{"formula": "bare Mo(110) versus dried amorphous SiO2, with strained, exposed Si and 1.4 free OH per nm²", "case": "initial uptake of MoCl5 with no inhibitor, precursor at 10 Pa", "xc": "transition-state theory on r²SCAN+rVV10 (no better than guessing on published processes)", "remark": "this method missed its lab check on sticking probabilities; first steps on ideal surfaces, not a film's selectivity; one patch of a glass that a learned potential made; the slab has a lower form; this approach missed its lab check on selectivity; uptake on Mo(110) may be too high; uptake on dried SiO2 may be too high", "log10 of the uptake rate on Mo(110) over that on dried SiO2 (250 °C)": 0.0, "log10 of the uptake rate on Mo(110) over that on dried SiO2 (400 °C)": 0.0, "log10 of the uptake rate on Mo(110) over that on dried SiO2 (550 °C)": 0.0}
{"formula": "atomic F overlayer on Si-terminated IrSi(011), with axes b < a < c", "case": "lateral cell area: 1.57 nm²", "xc": "optB88-vdW//rev-vdW-DF2", "remark": "not checked against measurements; the surface itself rearranges", "mean formation energy per adsorbate (5.7 per nm², against F2(g)) [eV]": -4.17, "mean formation energy per adsorbate (6.4 per nm², against F2(g)) [eV]": -4.09}
{"formula": "dissociative electron attachment to gas-phase MoF2Cl2 yielding F⁻ and MoFCl2", "xc": "PBE0-D3(BJ)//ωB97X-D3(BJ)", "remark": "not checked against measurements", "thermochemical threshold energy at 0 K [eV]": 1.31}
{"formula": "non-crystalline Si3N4 with 4.3 surface NH2 and 4.3 surface NH per square nanometer", "case": "MoCl5 adsorbed on a full inhibitor layer of 1,2,4-triazole (bound by triazole + NH2* → C2H2N3* + NH3; 3.4 per nm²), slab cell with a surface area of 1.16 nm²", "xc": "optB88-vdW//r²SCAN+rVV10", "remark": "not checked against measurements; one patch of a glass that a learned potential made; the slab has a lower form", "molecular adsorption energy (negative if bound) [eV]": -1.57}